PBEsol run on Bi3SbTe3Se3, sheet finished: alloy formation energy referenced to the corresponding Bi3SbTe6 and Bi3SbSe6 sheets = 12.11 meV/atom
HSE06 run on Bi3SbTe4Se2, sheet (remark: doubtful: it includes the strain energy of another functional's geometry) finished: alloy formation energy referenced to the corresponding Bi3SbTe6 and Bi3SbSe6 sheets = 13.84 meV/atom